Compound & Space group & System & Theory & Remark & Result \\
\hline
tetragonal Ag₂HgGeTe₄ (100) & I4̄2m, tetragonal & 9.5 Å slab & r2SCAN meta-GGA & - & surface energy γ 0.38 J/m^2 \\
tetragonal Ga₄PAs₂Sb & P4̄m2, tetragonal & arsenic-site sulfur (SAs), 1 out of 8 & SevenNet-0 (machine-learned potential) & - & ΔE_sub -0.32 eV \\
monoclinic Ir₆CoNi & C2/m, monoclinic & neutral iridium monovacancy (VIr) (next to 1 Co, 8 Ir and 3 Ni), 32-atom host supercell & r2SCAN+rVV10 & - & N(E) within ~0.4 eV of E_F 0.987 states/eV per atom; spin polarisation of the electronic states near the Fermi level -12.87 %; net spin magnetic moment per cell 14.46 Bohr magnetons; maximum local spin moment 2.058 Bohr magnetons \\
tetragonal RuRh₂Co (110) & P4/mmm, tetragonal & 7.5 Å slab & WC & - & N(E) within ~0.2 eV of E_F 1.418 states/eV per atom; spin polarisation of the electronic states near the Fermi level -27.50 %; maximum local spin moment 1.746 Bohr magnetons \\
monoclinic La₄GeSb (100) & P2₁/m, monoclinic & 12.2 Å slab & DFT-LDA & doubtful: it includes the strain energy of another functional's geometry & surface energy γ 1.14 J/m^2 \\
Ag2Al & C2/c & (100) surface, 3.5 Å film & r2SCAN meta-GGA & - & N(E) within ~0.2 eV of E_F 0.501 states/eV per atom \\
tetragonal ZrTi₂Mn & P4/mmm, tetragonal & - & DFT (PBEsol) & - & Debye temperature from elastic constants 319.3 K \\
tetragonal Sr₂YCu₃O₆ (101) & P4/mmm, tetragonal & 3.6 Å slab & PBEsol+DMFT & doubtful: the result may have an error that comes from the set-up or the analysis & maximum PM-phase persistent d-shell moment 0.001 Bohr magnetons; max. d-shell μ_inst 0.236 Bohr magnetons; mass enhancement m*/m 1.000 \\
Y4SeS2 & R-3m & (10-11) surface, 6.6 Å film & HSE06 hybrid DFT & - & calculated band gap E_g 0.00 eV \\
triclinic HfSSe & P1̄, triclinic & sulfur-site chlorine (ClS), 1 out of 12 & r2SCAN+D3(BJ) & doubtful & ΔE_sub -0.03 eV \\
orthorhombic Na₅MoNO₄ & Cmcm, orthorhombic & - & HSE06 hybrid DFT & - & a-axis lattice constant 9.803 angstrom; length of lattice vector b 5.773 angstrom; unit-cell edge length c 10.67 angstrom \\
orthorhombic HfSnZnN & Cmcm, orthorhombic & - & SOGGA11 & - & ΔH_f -0.29 eV per atom \\
ScAg₈Zn₂ & - & (110)-oriented film, about 8 Å thick, orientation given in the ordered crystal's axes, with cadmium in place of the outermost silver & r2SCAN meta-GGA & - & work function Φ 4.15 eV \\
tetragonal Ca₄GeS₅ & I4, tetragonal & - & TPSS & - & mean atomic volume 22.8 Å^3/atom \\
hexagonal ZrCoZn (101̄0) & P6̄2m, hexagonal & 5.9 Å slab & r2SCAN meta-GGA & - & N(E) within ~0.2 eV of E_F 0.826 states/eV per atom \\
tetragonal Ta₂Al (101) & I4/mcm, tetragonal & 5.9 Å slab & r2SCAN meta-GGA & - & work function Φ 4.21 eV \\